First-principles data

| Formula | Case | Theory | Remark | Core-level N 1s binding-energy shift (relative to the same atom without the defect) [eV] |
|---|---|---|---|---|
| Si(001) with an overlayer of Si3N4 | N atom (bonded to 1 H at 1.02 Å and 2 Si at 1.70 to 1.73 Å; 0.5 Å from the defect's centre; 0.1 Å into the amorphous Si3N4 from the interface) at an N dangling bond (backed by two Si) with added H (charge +2; 0.1 Å into the amorphous Si3N4 from the interface) in a stack | HSE06 ΔSCF | atoms' shifts narrowly missed their lab check; one small model of the interface; includes a wider rearrangement of the stack | 0.75 |